ordered Si₀.₂₅Ge₀.₇₅O₂ (space group No. 81) | HISS (remark: doubtful: it includes the strain energy of another functional's geometry) | ΔE_mix vs. I4̄2d SiO₂ and I4̄2d GeO₂: 6.878 meV atom⁻¹